DFT results

ZnTa₂S₄ (P-3m1) by PET-MAD-S 1.6 (machine-learned potential) (remark: doubtful: it includes the strain energy of another functional's geometry) → formation energy -1.03 eV/atom
MgBC (P-6m2), (11-20) surface, 10.0 Å film by GGA-PBEsol → surface energy γ 1.74 J m-2